DFT results

formula, space group, system, measured, functional, remark, result
Li2ScMgSnSb, R3m, "temperature: 300, grain: 50", -, "Boltzmann equation in PET-MAD, on a structure that the potential relaxed and DFT didn't", -, "mean lattice thermal conductivity at 300 K by the Boltzmann equation in a learned potential 11.16 W/(m K); lattice thermal conductivity in its best direction at 300 K by the Boltzmann equation in a learned potential 11.48 W/(m K); lattice thermal conductivity in its worst direction at 300 K by the Boltzmann equation in a learned potential 10.50 W/(m K); ratio of the best direction's lattice thermal conductivity to the worst's at 300 K by the Boltzmann equation in a learned potential 1.09; mean lattice thermal conductivity with one isotope of each element at 300 K by the Boltzmann equation in a learned potential 11.52 W/(m K); mean width of the phonons, as a share of their frequency, at 300 K by the Boltzmann equation in a learned potential 1.44 %"
HfSn2O6, P42/mnm, temperature: 300, -, "Boltzmann equation in PET-MAD, on a structure that the potential relaxed and DFT didn't", -, "mean lattice thermal conductivity at 300 K by the Boltzmann equation in a learned potential 25.30 W/(m K); lattice thermal conductivity in its best direction at 300 K by the Boltzmann equation in a learned potential 26.61 W/(m K); lattice thermal conductivity in its worst direction at 300 K by the Boltzmann equation in a learned potential 24.65 W/(m K); ratio of the best direction's lattice thermal conductivity to the worst's at 300 K by the Boltzmann equation in a learned potential 1.08; mean lattice thermal conductivity with one isotope of each element at 300 K by the Boltzmann equation in a learned potential 26.01 W/(m K); mean width of the phonons, as a share of their frequency, at 300 K by the Boltzmann equation in a learned potential 0.89 %"
BiGeAsO6, P312, temperature: 300, -, "Boltzmann equation in PET-MAD, on a structure that the potential relaxed and DFT didn't", -, "mean lattice thermal conductivity at 300 K by the Boltzmann equation in a learned potential 6.91 W/(m K); lattice thermal conductivity in its best direction at 300 K by the Boltzmann equation in a learned potential 7.67 W/(m K); lattice thermal conductivity in its worst direction at 300 K by the Boltzmann equation in a learned potential 5.40 W/(m K); ratio of the best direction's lattice thermal conductivity to the worst's at 300 K by the Boltzmann equation in a learned potential 1.42; mean lattice thermal conductivity with one isotope of each element at 300 K by the Boltzmann equation in a learned potential 6.96 W/(m K); mean width of the phonons, as a share of their frequency, at 300 K by the Boltzmann equation in a learned potential 1.40 %"
Mg7Mn3V3O13, R3, temperature: 300, -, "Boltzmann equation in PET-OMat, on a structure that the potential relaxed and DFT didn't", without scattering by spins, mean lattice thermal conductivity at 300 K by the Boltzmann equation in a learned potential 7.42 W/(m K); lattice thermal conductivity in its best direction at 300 K by the Boltzmann equation in a learned potential 8.12 W/(m K); lattice thermal conductivity in its worst direction at 300 K by the Boltzmann equation in a learned potential 7.06 W/(m K); ratio of the best direction's lattice thermal conductivity to the worst's at 300 K by the Boltzmann equation in a learned potential 1.15; mean lattice thermal conductivity with one isotope of each element at 300 K by the Boltzmann equation in a learned potential 7.46 W/(m K); lattice thermal conductivity along a at 300 K by the Boltzmann equation in a learned potential 7.06 W/(m K)
kyanite (Al2SiO5), -, temperature: 300, "thermal conductivity = 14.2 W/(m K) (kyanite, polycrystal, 298 K)", "Boltzmann equation in PET-MAD, on a structure that the potential relaxed and DFT didn't", -, "mean lattice thermal conductivity at 300 K by the Boltzmann equation in a learned potential 21.21 W/(m K); lattice thermal conductivity in its best direction at 300 K by the Boltzmann equation in a learned potential 23.71 W/(m K); lattice thermal conductivity in its worst direction at 300 K by the Boltzmann equation in a learned potential 19.46 W/(m K); ratio of the best direction's lattice thermal conductivity to the worst's at 300 K by the Boltzmann equation in a learned potential 1.22; mean lattice thermal conductivity with one isotope of each element at 300 K by the Boltzmann equation in a learned potential 21.25 W/(m K); mean width of the phonons, as a share of their frequency, at 300 K by the Boltzmann equation in a learned potential 0.81 %"
RhVO4, Cmcm, "temperature: 300, grain: 50", -, "Boltzmann equation in PET-MAD, on a structure that the potential relaxed and DFT didn't", -, "mean lattice thermal conductivity at 300 K by the Boltzmann equation in a learned potential 26.77 W/(m K); lattice thermal conductivity in its best direction at 300 K by the Boltzmann equation in a learned potential 33.56 W/(m K); lattice thermal conductivity in its worst direction at 300 K by the Boltzmann equation in a learned potential 22.46 W/(m K); ratio of the best direction's lattice thermal conductivity to the worst's at 300 K by the Boltzmann equation in a learned potential 1.49; mean lattice thermal conductivity with one isotope of each element at 300 K by the Boltzmann equation in a learned potential 26.80 W/(m K); mean width of the phonons, as a share of their frequency, at 300 K by the Boltzmann equation in a learned potential 0.85 %"
NaMoO2, R-3m, temperature: 300, -, "Boltzmann equation in PET-OMat, on a structure that the potential relaxed and DFT didn't", without scattering by spins, mean lattice thermal conductivity at 300 K by the Boltzmann equation in a learned potential 14.63 W/(m K); lattice thermal conductivity in its best direction at 300 K by the Boltzmann equation in a learned potential 19.54 W/(m K); lattice thermal conductivity in its worst direction at 300 K by the Boltzmann equation in a learned potential 4.81 W/(m K); ratio of the best direction's lattice thermal conductivity to the worst's at 300 K by the Boltzmann equation in a learned potential 4.06; mean lattice thermal conductivity with one isotope of each element at 300 K by the Boltzmann equation in a learned potential 15.29 W/(m K); lattice thermal conductivity along a at 300 K by the Boltzmann equation in a learned potential 19.54 W/(m K)
MgZn2As2, I41/acd, temperature: 300, -, "Boltzmann equation in PET-MAD, on a structure that the potential relaxed and DFT didn't", -, "mean lattice thermal conductivity at 300 K by the Boltzmann equation in a learned potential 1.29 W/(m K); lattice thermal conductivity in its best direction at 300 K by the Boltzmann equation in a learned potential 1.30 W/(m K); lattice thermal conductivity in its worst direction at 300 K by the Boltzmann equation in a learned potential 1.26 W/(m K); ratio of the best direction's lattice thermal conductivity to the worst's at 300 K by the Boltzmann equation in a learned potential 1.04; mean lattice thermal conductivity with one isotope of each element at 300 K by the Boltzmann equation in a learned potential 1.29 W/(m K); mean width of the phonons, as a share of their frequency, at 300 K by the Boltzmann equation in a learned potential 5.21 %"
PbVO3, P4mm, temperature: 300, -, "Boltzmann equation in PET-OMat, on a structure that the potential relaxed and DFT didn't", -, "mean lattice thermal conductivity at 300 K by the Boltzmann equation in a learned potential 5.99 W/(m K); lattice thermal conductivity in its best direction at 300 K by the Boltzmann equation in a learned potential 7.07 W/(m K); lattice thermal conductivity in its worst direction at 300 K by the Boltzmann equation in a learned potential 3.83 W/(m K); ratio of the best direction's lattice thermal conductivity to the worst's at 300 K by the Boltzmann equation in a learned potential 1.84; mean lattice thermal conductivity with one isotope of each element at 300 K by the Boltzmann equation in a learned potential 6.00 W/(m K); mean width of the phonons, as a share of their frequency, at 300 K by the Boltzmann equation in a learned potential 2.71 %"
NaAcO2, P21/c, temperature: 300, -, "Boltzmann equation in PET-MAD, on a structure that the potential relaxed and DFT didn't", -, "mean lattice thermal conductivity at 300 K by the Boltzmann equation in a learned potential 1.14 W/(m K); lattice thermal conductivity in its best direction at 300 K by the Boltzmann equation in a learned potential 1.34 W/(m K); lattice thermal conductivity in its worst direction at 300 K by the Boltzmann equation in a learned potential 0.91 W/(m K); ratio of the best direction's lattice thermal conductivity to the worst's at 300 K by the Boltzmann equation in a learned potential 1.47; mean lattice thermal conductivity with one isotope of each element at 300 K by the Boltzmann equation in a learned potential 1.14 W/(m K); mean width of the phonons, as a share of their frequency, at 300 K by the Boltzmann equation in a learned potential 7.90 %"
CaPtSn2O6, Cmmm, temperature: 300, -, "Boltzmann equation in PET-MAD, on a structure that the potential relaxed and DFT didn't", without scattering by electrons, mean lattice thermal conductivity at 300 K by the Boltzmann equation in a learned potential 18.06 W/(m K); lattice thermal conductivity in its best direction at 300 K by the Boltzmann equation in a learned potential 20.80 W/(m K); lattice thermal conductivity in its worst direction at 300 K by the Boltzmann equation in a learned potential 15.00 W/(m K); ratio of the best direction's lattice thermal conductivity to the worst's at 300 K by the Boltzmann equation in a learned potential 1.39; mean lattice thermal conductivity with one isotope of each element at 300 K by the Boltzmann equation in a learned potential 18.36 W/(m K); lattice thermal conductivity along a at 300 K by the Boltzmann equation in a learned potential 18.37 W/(m K)
LuRu3RhP12, R-3, temperature: 300, -, "Boltzmann equation in PET-MAD, on a structure that the potential relaxed and DFT didn't", -, "mean lattice thermal conductivity at 300 K by the Boltzmann equation in a learned potential 4.10 W/(m K); lattice thermal conductivity in its best direction at 300 K by the Boltzmann equation in a learned potential 4.11 W/(m K); lattice thermal conductivity in its worst direction at 300 K by the Boltzmann equation in a learned potential 4.09 W/(m K); ratio of the best direction's lattice thermal conductivity to the worst's at 300 K by the Boltzmann equation in a learned potential 1.00; mean lattice thermal conductivity with one isotope of each element at 300 K by the Boltzmann equation in a learned potential 4.18 W/(m K); mean width of the phonons, as a share of their frequency, at 300 K by the Boltzmann equation in a learned potential 2.50 %"
ZnAlAsSe, R3m, temperature: 300, -, "Boltzmann equation in PET-MAD, on a structure that the potential relaxed and DFT didn't", -, "mean lattice thermal conductivity at 300 K by the Boltzmann equation in a learned potential 19.25 W/(m K); lattice thermal conductivity in its best direction at 300 K by the Boltzmann equation in a learned potential 20.06 W/(m K); lattice thermal conductivity in its worst direction at 300 K by the Boltzmann equation in a learned potential 17.63 W/(m K); ratio of the best direction's lattice thermal conductivity to the worst's at 300 K by the Boltzmann equation in a learned potential 1.14; mean lattice thermal conductivity with one isotope of each element at 300 K by the Boltzmann equation in a learned potential 20.03 W/(m K); mean width of the phonons, as a share of their frequency, at 300 K by the Boltzmann equation in a learned potential 0.69 %"
Ba7Zn6Hf4O21, F-43m, temperature: 300, -, "Boltzmann equation in PET-MAD, on a structure that the potential relaxed and DFT didn't", -, "mean lattice thermal conductivity at 300 K by the Boltzmann equation in a learned potential 2.60 W/(m K); lattice thermal conductivity in its best direction at 300 K by the Boltzmann equation in a learned potential 2.60 W/(m K); lattice thermal conductivity in its worst direction at 300 K by the Boltzmann equation in a learned potential 2.60 W/(m K); ratio of the best direction's lattice thermal conductivity to the worst's at 300 K by the Boltzmann equation in a learned potential 1.00; mean lattice thermal conductivity with one isotope of each element at 300 K by the Boltzmann equation in a learned potential 2.61 W/(m K); mean width of the phonons, as a share of their frequency, at 300 K by the Boltzmann equation in a learned potential 2.64 %"
GdGaTeO6, P312, temperature: 300, -, "Boltzmann equation in PET-OMat, on a structure that the potential relaxed and DFT didn't", -, "mean lattice thermal conductivity at 300 K by the Boltzmann equation in a learned potential 7.34 W/(m K); lattice thermal conductivity in its best direction at 300 K by the Boltzmann equation in a learned potential 7.72 W/(m K); lattice thermal conductivity in its worst direction at 300 K by the Boltzmann equation in a learned potential 6.56 W/(m K); ratio of the best direction's lattice thermal conductivity to the worst's at 300 K by the Boltzmann equation in a learned potential 1.18; mean lattice thermal conductivity with one isotope of each element at 300 K by the Boltzmann equation in a learned potential 7.43 W/(m K); mean width of the phonons, as a share of their frequency, at 300 K by the Boltzmann equation in a learned potential 1.44 %"
CsNi3ScHf3Te8, P3m1, temperature: 300, -, "Boltzmann equation in PET-MAD, on a structure that the potential relaxed and DFT didn't", -, "mean lattice thermal conductivity at 300 K by the Boltzmann equation in a learned potential 0.82 W/(m K); lattice thermal conductivity in its best direction at 300 K by the Boltzmann equation in a learned potential 1.18 W/(m K); lattice thermal conductivity in its worst direction at 300 K by the Boltzmann equation in a learned potential 0.10 W/(m K); ratio of the best direction's lattice thermal conductivity to the worst's at 300 K by the Boltzmann equation in a learned potential 11.61; mean lattice thermal conductivity with one isotope of each element at 300 K by the Boltzmann equation in a learned potential 0.82 W/(m K); mean width of the phonons, as a share of their frequency, at 300 K by the Boltzmann equation in a learned potential 2.63 %"
Cu3TaTe3Se, R3m, temperature: 300, -, "Boltzmann equation in PET-MAD, on a structure that the potential relaxed and DFT didn't", -, "mean lattice thermal conductivity at 300 K by the Boltzmann equation in a learned potential 5.26 W/(m K); lattice thermal conductivity in its best direction at 300 K by the Boltzmann equation in a learned potential 5.64 W/(m K); lattice thermal conductivity in its worst direction at 300 K by the Boltzmann equation in a learned potential 5.07 W/(m K); ratio of the best direction's lattice thermal conductivity to the worst's at 300 K by the Boltzmann equation in a learned potential 1.11; mean lattice thermal conductivity with one isotope of each element at 300 K by the Boltzmann equation in a learned potential 5.33 W/(m K); mean width of the phonons, as a share of their frequency, at 300 K by the Boltzmann equation in a learned potential 1.80 %"
CuCdAuSiTe4, I-4, temperature: 300, -, "Boltzmann equation in PET-OMat, on a structure that the potential relaxed and DFT didn't", -, "mean lattice thermal conductivity at 300 K by the Boltzmann equation in a learned potential 0.48 W/(m K); lattice thermal conductivity in its best direction at 300 K by the Boltzmann equation in a learned potential 0.50 W/(m K); lattice thermal conductivity in its worst direction at 300 K by the Boltzmann equation in a learned potential 0.43 W/(m K); ratio of the best direction's lattice thermal conductivity to the worst's at 300 K by the Boltzmann equation in a learned potential 1.17; mean lattice thermal conductivity with one isotope of each element at 300 K by the Boltzmann equation in a learned potential 0.48 W/(m K); mean width of the phonons, as a share of their frequency, at 300 K by the Boltzmann equation in a learned potential 7.58 %"
Li2BeGe, F-43m, temperature: 300, -, "Boltzmann equation in PET-MAD, on a structure that the potential relaxed and DFT didn't", -, "mean lattice thermal conductivity at 300 K by the Boltzmann equation in a learned potential 9.04 W/(m K); lattice thermal conductivity in its best direction at 300 K by the Boltzmann equation in a learned potential 9.04 W/(m K); lattice thermal conductivity in its worst direction at 300 K by the Boltzmann equation in a learned potential 9.04 W/(m K); ratio of the best direction's lattice thermal conductivity to the worst's at 300 K by the Boltzmann equation in a learned potential 1.00; mean lattice thermal conductivity with one isotope of each element at 300 K by the Boltzmann equation in a learned potential 9.59 W/(m K); mean width of the phonons, as a share of their frequency, at 300 K by the Boltzmann equation in a learned potential 1.47 %"
MgZnS2, P3m1, temperature: 300, -, "Boltzmann equation in PET-MAD, on a structure that the potential relaxed and DFT didn't", -, "mean lattice thermal conductivity at 300 K by the Boltzmann equation in a learned potential 17.92 W/(m K); lattice thermal conductivity in its best direction at 300 K by the Boltzmann equation in a learned potential 19.01 W/(m K); lattice thermal conductivity in its worst direction at 300 K by the Boltzmann equation in a learned potential 15.73 W/(m K); ratio of the best direction's lattice thermal conductivity to the worst's at 300 K by the Boltzmann equation in a learned potential 1.21; mean lattice thermal conductivity with one isotope of each element at 300 K by the Boltzmann equation in a learned potential 18.79 W/(m K); mean width of the phonons, as a share of their frequency, at 300 K by the Boltzmann equation in a learned potential 1.05 %"
La3Sc2Ga3O12, Ia-3d, temperature: 300, -, "Boltzmann equation in PET-MAD, on a structure that the potential relaxed and DFT didn't", -, "mean lattice thermal conductivity at 300 K by the Boltzmann equation in a learned potential 6.72 W/(m K); lattice thermal conductivity in its best direction at 300 K by the Boltzmann equation in a learned potential 6.72 W/(m K); lattice thermal conductivity in its worst direction at 300 K by the Boltzmann equation in a learned potential 6.72 W/(m K); ratio of the best direction's lattice thermal conductivity to the worst's at 300 K by the Boltzmann equation in a learned potential 1.00; mean lattice thermal conductivity with one isotope of each element at 300 K by the Boltzmann equation in a learned potential 6.73 W/(m K); mean width of the phonons, as a share of their frequency, at 300 K by the Boltzmann equation in a learned potential 1.51 %"
NaLi2BaYCd2Sb4, P21/m, temperature: 300, -, "Boltzmann equation in PET-MAD, on a structure that the potential relaxed and DFT didn't", -, "mean lattice thermal conductivity at 300 K by the Boltzmann equation in a learned potential 0.85 W/(m K); lattice thermal conductivity in its best direction at 300 K by the Boltzmann equation in a learned potential 1.03 W/(m K); lattice thermal conductivity in its worst direction at 300 K by the Boltzmann equation in a learned potential 0.67 W/(m K); ratio of the best direction's lattice thermal conductivity to the worst's at 300 K by the Boltzmann equation in a learned potential 1.53; mean lattice thermal conductivity with one isotope of each element at 300 K by the Boltzmann equation in a learned potential 0.85 W/(m K); mean width of the phonons, as a share of their frequency, at 300 K by the Boltzmann equation in a learned potential 5.97 %"
Ba2OsO6, P-3m1, "temperature: 300, grain: 50", -, "Boltzmann equation in PET-MAD, on a structure that the potential relaxed and DFT didn't", -, "mean lattice thermal conductivity at 300 K by the Boltzmann equation in a learned potential 3.86 W/(m K); lattice thermal conductivity in its best direction at 300 K by the Boltzmann equation in a learned potential 4.36 W/(m K); lattice thermal conductivity in its worst direction at 300 K by the Boltzmann equation in a learned potential 2.86 W/(m K); ratio of the best direction's lattice thermal conductivity to the worst's at 300 K by the Boltzmann equation in a learned potential 1.52; mean lattice thermal conductivity with one isotope of each element at 300 K by the Boltzmann equation in a learned potential 3.89 W/(m K); mean width of the phonons, as a share of their frequency, at 300 K by the Boltzmann equation in a learned potential 2.12 %"
Zn2Ga3AlO8, R-3m, temperature: 300, -, "Boltzmann equation in PET-MAD, on a structure that the potential relaxed and DFT didn't", -, "mean lattice thermal conductivity at 300 K by the Boltzmann equation in a learned potential 20.89 W/(m K); mean lattice thermal conductivity with one isotope of each element at 300 K by the Boltzmann equation in a learned potential 21.36 W/(m K); mean width of the phonons, as a share of their frequency, at 300 K by the Boltzmann equation in a learned potential 1.45 %; share of the lattice thermal conductivity that is tunnelling between modes at 300 K by the Boltzmann equation in a learned potential 3.26 %; share of the heat-carrying phonons' scattering that is by four-phonon collisions at 300 K by the Boltzmann equation in a learned potential 3.4 %; free path beyond which half of the heat is carried at 300 K by the Boltzmann equation in a learned potential 119.1 nm"